{"compound": "SrPd2Ag3", "space_group": "P6/mmm, No. 191", "method": "PBEsol", "electron-phonon resistivity at 300 K along the direction of highest conductivity [uOhm cm]": 6.22, "maximum-to-minimum directional resistivity ratio": 1.18, "electron-phonon resistivity at 77 K in the Ziman approximation [uOhm cm]": 1.43, "phonon-limited TCR at 300 K [% per K]": 0.345, "Drude relaxation time at 300 K [fs]": 26.6, "plasma frequency (PBEsol) [eV]": 5.15}
{"compound": "rhombohedral perovskite BiAlO3", "method": "HSE06 with spin-orbit coupling", "fraction of the CBM spin texture along a single axis (HSE06) [%]": 51, "spin splitting at the bottom of the conduction band with the HSE06 hybrid functional [meV]": 38, "Rashba spin-orbit coupling parameter at the bottom of the conduction band in HSE06 [eV Å]": 0.56, "overall weight of one spin axis in the CB-edge spin texture with the HSE06 hybrid functional [%]": 43}
{"compound": "CoU2S5", "space_group": "C2/c, No. 15", "method": "r2SCAN", "formation energy [eV/atom]": -1.47}
{"compound": "wurtzite-derived zinc antimony nitride", "space_group": "Cmc2_1, No. 36", "method": "a calculation of effective masses (r2SCAN on HSE06's structure, without spin-orbit coupling)", "minimum eigenvalue of the hole effective-mass tensor [m₀]": 1.21, "hole effective mass in the heaviest direction [m₀]": 2.85, "splitting between the top two valence bands at the VBM [eV]": 0.02, "smallest vertical gap to the next band up among states near the conduction band edge [eV]": 2.53, "minimum energy spacing between the highest and second-highest valence bands near the band edge [eV]": 0.00, "larger of mean me* and mean mh* at the r²SCAN level [m₀]": 1.55}
{"compound": "BaAlSn", "space_group": "P-6m2, No. 187", "method": "r2SCAN", "formation energy [eV/atom]": -0.57}
{"compound": "Ag2HgGa2Te5", "space_group": "Cm, No. 8", "method": "HSE06+D3", "theoretical lowest direct bandgap [eV]": 0.45, "mass density [g/cm3]": 6.59, "formation energy with respect to competing phases [meV per atom]": 25}
{"compound": "ScFeSb", "space_group": "F-43m, No. 216", "method": "r2SCAN", "remark": "the magnetic order is undecided", "maximum atomic magnetic moment μ_max [Bohr magnetons]": 2.13, "magnetisation μ0M [T]": 0.00, "modulus of the electron spin polarization P(EF) [%]": 0.0, "energy by which FM order is favored over the best competing order [meV per magnetic atom]": 0.0}
{"compound": "Ti3Mo2Zn", "space_group": "P-3m1", "method": "r2SCAN", "intrinsic resistivity at 300 K [uOhm cm]": 47.7}